Calculated properties

We ran r²SCAN ΔSCF on r²SCAN+rVV10 geometries on a C atom (in C12H34N4Zr; bonded to 3 H and N; C-N 1.45 Å) of reacted Zr(NEtMe)4 (turned into C12H34N4Zr (with H2 from the slab, on O)) on α-cristobalite SiO2(101) with 4.9 Q³ silanols/nm² (coverage 0.61 per nm²) (remark: not checked against measurements; other products may be lower) and found that its C 1s photoemission binding-energy shift ΔE_b from the C site bonded to 3 H and N in an isolated TEMAZr molecule is 1.21 eV, its initial-state part of the C 1s shift (relative to C bonded to 3 H and N in gaseous Zr(NEtMe)4) is 1.68 eV and its final-state (screening) part of the C 1s shift (relative to C bonded to 3 H and N in gaseous Zr(NEtMe)4) is -0.47 eV.